formula & system & theory & remark & result \\
\hline
F atom loss from gaseous IrF$_2$ to form IrF & - & B2GP-PLYP-D3(BJ)//ωB97X-D3(BJ) & not checked against measurements & dissociation energy at 0 K 4.82 eV \\
InMe3/Rh(111) adsorption system with no coadsorbates & coverage 1.01 per nm², reacted: split into InCH3 (on Rh) and 2 × CH3 (on Rh), 2 In-C bonds opened & vdW-DF2 & the same calculation in r2SCAN+rVV10 missed its lab check & energy change on reactive adsorption of the gas-phase molecule (negative if exothermic) -2.43 eV \\
clean Mo(110) surface & MoO2Cl2 adsorbed on a full inhibitor layer of acetic acid (bound by AcOH → C2H3O* + O* + ½ H2; 3.9 per nm²), surface cell area 1.54 nm² & transition-state theory on rev-vdW-DF2//r2SCAN+rVV10 & not checked against measurements; with estimated vibrations & E$_a$(molecular desorption, 400 °C) in the Arrhenius rate law 1.59 eV; log10 of the first-order rate constant for molecular desorption in s⁻¹ at 250 °C 2.8; log10 of the first-order rate constant for molecular desorption in s⁻¹ at 400 °C 6.3; log10 of the first-order rate constant for molecular desorption in s⁻¹ at 550 °C 8.4 \\
gaseous i-C3F7CN & name: heptafluoroisobutyronitrile & PBE0-D3(BJ)//ωB97X-D3(BJ) & - & vertical ionization potential 12.96 eV \\